Simulation summary

compound  space group  system  theory  remark  result
NiTiTeO6  P42nm  temperature: 300, grain: 50  HSE06 hybrid DFT  -  HSE06-BTE ratio of four-phonon to total scattering for heat-conducting modes at room temperature 3.2 %; phonon mean free path at which the normalized cumulative κ<sub>L</sub> reaches 0.5 (BTE with HSE06, T = 300 K) 78.9 nm; proportion of κ<sub>lat</sub> remaining with grain-boundary scattering in 50 nm grains at room temperature (HSE06 hybrid functional) 44.2 %
Br1 S1 Zr1  Pmmn  (001) surface  r²SCAN+rVV10  -  electron work function 5.01 eV
B2 Be2 Ca1 F1 Na1 O6  Cc  -  at 0 K, r²SCAN  -  largest clamped electro-optic coefficient 1.14 pm/V; largest clamped electro-optic figure of merit n³r/ε with ε along the field 0.60 pm/V; constant-strain EO figure of merit n³r in the most favorable direction 4.74 pm/V
Nd3 Rh3 Si1  C2/m  -  anisotropic Eliashberg theory in PBEsol  -  T<sub>c</sub> (aniso. Eliashberg) 0.8 K
olivine-type Fe<sub>2</sub>SiSe<sub>4</sub>  -  -  r2SCAN meta-GGA  -  mean atomic volume 21.3 Å3/atom
Gd5 O12 Y3  I2<sub>1</sub>2<sub>1</sub>2<sub>1</sub>  -  Boltzmann equation in the hybrid HSE06  without scattering by spins  ratio of maximum to minimum directional lattice thermal conductivity at room temperature from the Boltzmann transport equation with HSE06 1.04; HSE06 lattice thermal conductivity along the least conductive direction at room temperature 9.02 W/(m·K); mean phonon thermal conductivity at room temperature from Boltzmann transport with the HSE06 hybrid functional 9.27 W/(m·K)
La3Mg2Ga9  Immm  -  r2SCAN meta-GGA  -  crystallographic density D<sub>x</sub> 6.17 g/cc; signed distance to the hull of all other phases (positive above) 32 meV atom⁻¹; cohesive energy per atom 3.48 eV atom⁻¹; electronic DOS g(E<sub>F</sub>) 0.30 per eV per atom
Ge1 O1 Zr3  Cmcm  -  r2SCAN meta-GGA  -  e-ph-limited resistivity at room temperature, minimised over current direction 29.34 μΩ-cm
CeNi(BO3)2  R-3  -  Boltzmann equation in r²SCAN+U  without scattering by spins  r2SCAN+U Boltzmann-transport phonon thermal conductivity anisotropy factor (highest/lowest direction) at room temperature 1.07; lattice thermal conductivity along the least conductive direction at room temperature (BTE, r2SCAN+U) 5.20 W/(m·K); directionally averaged κ<sub>L</sub> at room temperature (BTE, r2SCAN+U) 5.46 W/(m·K)
yttrium monoaluminate perovskite  -  -  r²SCAN0  -  magnetic moment 0.00 μ_B/atom
La2 Mg1 O12 Sr2 Ti3  P1  (111) surface  r2SCAN meta-GGA  -  γ<sub>surf</sub> 1.33 J/m²
LaRhGa2  Cmmm  -  r2SCAN meta-GGA  -  ΔH<sub>f</sub> -0.83 eV atom⁻¹